Computed values

When Ba$_3$Ga$_2$ (#15) is calculated with r2SCAN, the density of states at the Fermi energy is 0.50 per eV per atom.
When Mn$_2$Co$_2$RhIrAl$_2$ (#115) is calculated with r2SCAN, the density of states at the Fermi energy is 0.46 per eV per atom.
We ran r²SCAN+rVV10 on SrLa$_2$SnO (#123) and found that its density of states at the Fermi energy is 0.67 per eV per atom.
When Mn$_3$GeN (#140) is calculated with r2SCAN, the density of states at the Fermi energy is 0.39 per eV per atom.